La2Rh4AlGe3 (P-4m2, No. 115), V_{Rh}^{0} center (site 1 of 3), 30-atom cell, chemical potentials of the pure elements by r2SCAN+D3(BJ)-ATM+SOC (remark: doubtful: it includes the strain energy of another functional's geometry) → E_form 2.00 eV
ordered GaSe0.375S0.625 (P1, No. 1), V_{S}^{0} center (site 2 of 5), 32-atom cell, chemical potentials of the pure elements by HSE06+D3(BJ) (remark: doubtful: it includes the strain energy of another functional's geometry) → E_form 3.80 eV
Ti6InBi (Pm-3, No. 200), V_{Bi}^{0} center, 32-atom cell, chemical potentials of the pure elements by r2SCAN+SOC → E_form 3.76 eV
SiSn (Imm2), neutral Sn vacancy (site 3 of 5), 30-atom cell, Sn-rich by PET-OMAD-S (machine-learned potential) (remark: doubtful: a label or description may not fit the structure that was computed) → E_form 1.85 eV
PbSnS2 (R-3m, No. 166), V_{Sn}^{0} center, 32-atom cell, chemical potentials of the pure elements by GGA-PBEsol → E_form 1.19 eV
B4P3As (P3m1, No. 156), P_{B}^{0} center (site 1 of 4), 32-atom cell, chemical potentials of the pure elements by vdW-DF-cx (remark: doubtful: it includes the strain energy of another functional's geometry) → E_form 3.48 eV
Hf6Zr2CN7 (Pmmm, No. 47), V_{Hf}^{0} center (site 1 of 4), 32-atom cell, chemical potentials of the pure elements by PET-OMAD-S (machine-learned potential) → E_form 2.89 eV
Ta3W4 (I4/mmm, No. 139), V_{Ta}^{0} center (14-fold site), 35-atom host supercell, Ta-rich regime by PET-OMAD-S (machine-learned potential) → E_form 3.94 eV
Nb3Mo5CN7 (Pm, No. 6), Nb_{Mo}^{0} center (site 2 of 5), 32-atom cell, chemical potentials of the pure elements by mBEEF (remark: doubtful: it includes the strain energy of another functional's geometry) → E_form -1.44 eV
SrMg2Ag9 (R-3m), neutral Sr vacancy, 48-atom cell, from the pure elements by optPBE-vdW (remark: doubtful: it includes the strain energy of another functional's geometry) → E_form 2.40 eV
TiAuZnGa (Pmmm, No. 47), Ga_{Au}^{0} center, 32-atom cell, chemical potentials of the pure elements by GGA-PBEsol → E_form -0.32 eV
Y2PTe (R-3m, No. 166), V_{Te}^{0} center, 28-atom cell, chemical potentials of the pure elements by PET-MAD-S 1.6 (machine-learned potential) → E_form 3.71 eV
Sc6Sn2Ge (P31m), neutral Sn-on-Sc antisite (12-fold site), 27-atom cell, from the pure elements by GGA-PBEsol → E_form 0.11 eV
CaLaNi4In2 (Pmm2, No. 25), V_{Ca}^{0} center, 32-atom cell, chemical potentials of the pure elements by BEEF-vdW (remark: doubtful: it includes the strain energy of another functional's geometry) → E_form 2.24 eV
Y4Ag2InGa (R-3m), neutral Ga-on-Y antisite (14-fold site), 32-atom cell, from the pure elements by HSE (remark: doubtful: it includes the strain energy of another functional's geometry) → E_form 1.17 eV
CaRh3Sn2 (P6mm, No. 183), Sn_{Rh}^{0} center, 36-atom cell, chemical potentials of the pure elements by r²SCAN (remark: doubtful) → E_form 1.23 eV
Ba7Al4Ge9 (Fmm2, No. 42), V_{Ba}^{0} center (13-fold site), 40-atom cell, chemical potentials of the pure elements by mBEEF (remark: doubtful: it includes the strain energy of another functional's geometry) → E_form 2.21 eV
Hf3VAl2C2 (P3m1), neutral V vacancy, 32-atom cell, from the pure elements by PET-OMat-S (machine-learned potential) → E_form 3.95 eV
ordered BaZr0.5Ti0.5O3 (Fm-3m, No. 225), Zr_{Ti}^{0} center, 40-atom cell, chemical potentials of the pure elements by r2SCAN+D3(BJ)-ATM → E_form -0.52 eV
CdZn5S4Te2 (P3m1), neutral S vacancy (site 2 of 4), 36-atom cell, from the pure elements by PET-MAD-S 1.6 (machine-learned potential) → E_form 4.16 eV
SrCu2GeS4 (P3221, No. 154), H_{i}^{0} center, 24-atom cell, chemical potentials of the pure elements by r²SCAN → E_form 1.03 eV
Sc2AgGa (P4/mmm), neutral Ga vacancy, 32-atom cell, from the pure elements by GGA-PBEsol → E_form 2.03 eV
TiTaRu4Al2 (P4/mmm, No. 123), V_{Al}^{0} center (site 2 of 2), 32-atom cell, chemical potentials of the pure elements by PET-OMat-S (machine-learned potential) → E_form 4.81 eV
ordered Sn0.4Ge0.6Se0.4Te0.6 (R3m, No. 160), Se_{Te}^{0} center (next to 3 Ge), 40-atom cell, chemical potentials of the pure elements by r²SCAN → E_form -0.25 eV
anti-Ruddlesden–Popper Ca4Bi2O, V_{Ca}^{0} center (14-fold site), 35-atom cell, chemical potentials of the pure elements by r2SCAN+D3(BJ)-ATM → E_form 3.69 eV
LaMnFeSi2 (I-4m2, No. 119), Si_{Mn}^{0} center, 25-atom cell, chemical potentials of the pure elements by GGA-PBEsol → E_form 0.35 eV
CuPtSb (F-43m, No. 216), V_{Cu}^{0} center, 24-atom cell, chemical potentials of the pure elements by vdW-DF-C09 (remark: doubtful: it includes the strain energy of another functional's geometry) → E_form 0.40 eV
Ba2Bi2O2Te3 (C2/m, No. 12), V_{Te}^{0} center (6-fold site), 27-atom cell, chemical potentials of the pure elements by rev-vdW-DF2 (remark: doubtful: it includes the strain energy of another functional's geometry) → E_form 2.04 eV
Rh3Ga4 (R-3m, No. 166), V_{Rh}^{0} center (11-fold site), 28-atom host supercell, Rh-rich regime by DFT-LDA (remark: doubtful: it includes the strain energy of another functional's geometry) → E_form 1.48 eV
ScHfCu (I4mm, No. 107), V_{Cu}^{0} center, 27-atom cell, chemical potentials of the pure elements by HSE (remark: doubtful: it includes the strain energy of another functional's geometry) → E_form 0.99 eV
HfSn2GeO8 (Cm), neutral Hf-on-Sn antisite (site 1 of 2), 36-atom cell, from the pure elements by r²SCAN → E_form -5.62 eV
Ti4GaSiC2 (P-6m2, No. 187), Si_{C}^{0} center, 32-atom cell, chemical potentials of the pure elements by r²SCAN → E_form 4.14 eV